Calculated properties

compound	system	method	remark	result
SiH3F adsorbed on the silicon-terminated (021) face of the C49 polymorph of TiSi2 (a axis shortest, b axis longest)	-	optB88-vdW//rev-vdW-DF2	the same calculation in rev-vdW-DF2 missed its lab check on binding energies	harmonic-oscillator adsorption free energy at 10 Pa, 200 °C 0.78 eV; harmonic-oscillator adsorption free energy at 10 Pa, 300 °C 1.01 eV; harmonic-oscillator adsorption free energy at 10 Pa, 400 °C 1.23 eV
wurtzite AlN with Y on 25% of the cation sites, with the dopants filling whole columns along c	stress-free, Al36Y12N48 cell	DFT (r2SCAN)	-	piezoelectrically stiffened longitudinal sound velocity along the c axis 8.95 km/s